DFT results

[HSE] LaNi2S4 in I41/a: largest spin moment on one atom = 0.549 μB
[LDA+U] CrSeBr in C2/m, spins up-up-down: largest spin moment on one atom = 3.097 μB, energy relative to the parallel start = 92.66 meV per Cr atom